Calculated properties

Se diffusion along the Σ5 (210)[001] symmetric tilt grain boundary in fcc Ag was studied in r²SCAN (remark: this method missed its lab check), where its substitutional selenium–silver vacancy pair energy relative to the most stable selenium state there equals 0.16 eV.